| Crystal | Case | Functional | Remark | Result |
|---|---|---|---|---|
| the gas-phase reaction HF + SiH(OSiH3)3 → H2 + SiF(OSiH3)3 | second reactant: a molecular model of a hydride; surface modeled: silica | ωB97X-D3(BJ) | - | activation entropy at 298 K and 1 bar (from separated reactants, singlet path) -145.2 J/(mol K); zero-point contribution to the activation enthalpy (from separated reactants, singlet path) 0.3 kJ/mol |
| interstitial H near the interface of SiO2 on the polar faces of 4H-SiC | 2.0 Å into the amorphous SiO2 from interface 2, the C face, (000-1), of 4H-SiC against SiO2, bonded to 1 O at charge +1, bonded to 1 C at charge -1 | HSE06 | one site in one model; the H stays a proton, with its electrons on the stack's own atoms; its depth differs with its charge; this method missed its lab check | effective correlation energy U (charge 0) -0.13 eV |
| a free-standing (112) film of 8 cation layers cut from tetragonal (P42/nmc) HfO2 | indexed on a 3.6 × 3.6 × 5.2 Å cell, 1×2 cell, bare | PBEsol on r2SCAN+rVV10 geometries | not checked against measurements; it may have no barrier to the lower form; only metastable | surface energy (mean of both faces) 1.7 J/m²; energy relative to the bulk monoclinic (P21/c) phase 612.9 meV per cation; magnitude of the difference between its faces' vacuum levels 0.00 eV |
| AlH2Cp adsorbed on Al-terminated Al3Ta(110) | - | optB88-vdW//rev-vdW-DF2 | the same calculation in rev-vdW-DF2 missed its lab check on binding energies | harmonic free energy of adsorption at 10 Pa (200 °C) -1.03 eV; harmonic free energy of adsorption at 10 Pa (300 °C) -0.75 eV; harmonic free energy of adsorption at 10 Pa (400 °C) -0.47 eV |
| reaction MoCl5* + Si* → MoCl4* + SiCl* on Si-terminated tetragonal MoSi2(112) precovered with 16.9 Si per nm² | A = 1.24 nm² | r2SCAN+rVV10//rev-vdW-DF2 | the same calculation in rev-vdW-DF2 missed its lab check on clean surfaces' barriers; the layer has a lower arrangement that the search missed; the surface itself rearranges; the layer rearranges into a lower form than its reference | energy of the transition state less that on the clean surface, both relative to the gas 0.25 eV |
| wurtzite-structure AlN containing 8.33 at.% strontium and 8.33 at.% hafnium relative to total cations | zero pressure, one Al40Sr4Hf4N48 SQS | LDA | - | static permittivity perpendicular to c (at fixed strain) 9.50; static permittivity along c (at fixed strain) 11.95 |
| single Mo vacancy at the bcc-Mo(211) surface | larger supercell (165 sites), unreconstructed surface | PBEsol | not checked against measurements | formation energy (against the bulk) 0.80 eV |
| the reaction CH2NH* → CH2* + NH* on Si-terminated NiSi2(111) | - | r2SCAN+rVV10//rev-vdW-DF2 | the same calculation in rev-vdW-DF2 missed its lab check | activation barrier from the adsorbed reactant 1.56 eV; energy of the transition state relative to the gas-phase reactant -0.01 eV |